DFT results

## IrMn (space group P4/mmm)
PBEsol+SOC results
theoretical band gap: 0.00 eV

## Y3Cu3SeS5 (space group P31m)
r²SCAN results
hole conductivity effective mass (directional harmonic mean): 0.559 m_e